- InAl<sub>5</sub> in P4/mmm, Ge-for-Al substitution (GeAl) (site 1 of 3), substituted fraction x = 1/20: PBEsol substitution energy 0.2 eV
- Pt4Pd3Al in C2/m, Tl substituting for Al, 1 in 4: r2SCAN substitution energy 2.8 eV